Simulation summary

A substitutional bromine impurity at the selenium site (BrSe) in CoBiSe (P213) (at the defect's most favorable μ limit) was studied in r2SCAN with HSE06 band edges, where its defect formation energy E^f for a mid-gap Fermi level equals 1.05 eV.

The (011) face of Ta2TiC3 (Immm) (terminated by half a layer of Ti, with C beneath) was studied in r²SCAN, where its isotropic surface stress f (tensile positive) equals -0.1 N/m.

Within r²SCAN, NbTi5C6 (C2/m) is found to have a minimum titanium–carbon bond distance d_min of 2.16 Å and a minimum niobium–carbon bond distance d_min of 2.19 Å.

Within r²SCAN, a neutral Rh vacancy in Mg2RhPd (Fm-3m) (Rh-rich) is found to have a ΔE_f without atomic relaxation of 0.97 eV and a Δμ_tot of 0.0 μ_B.